{"formula": "LaZnAsN", "sg": "P63mc", "case": "(11-20)-oriented surface, t_film = 10.0 Å", "xc": "GAM", "remark": "doubtful: it includes the strain energy of another functional's geometry", "surface energy per unit area [J m-2]": 0.5}
{"formula": "Cs5CuSb2", "sg": "R-3m", "case": "(11-20)-oriented surface, t_film = 6.3 Å", "xc": "r2SCAN", "surface energy per unit area [J m-2]": 0.2}